* amorphous SiO2 with 4.1 OH per nm², MoF6 adsorbed on a full inhibitor layer of ethanol (bound by EtOH + OH* → C2H5O* + H2O; 3.4 per nm²), 1.45 nm² cell, gas at 10 Pa: transition-state theory on HSE06-D3(BJ)//r²SCAN+rVV10 (remark: not checked against measurements; one patch of a glass that a learned potential made; the slab has a lower form; with estimated vibrations) log10 of the equilibrium fractional coverage of the molecular (non-dissociated) precursor state at 400 °C, ignoring its reactions -9.2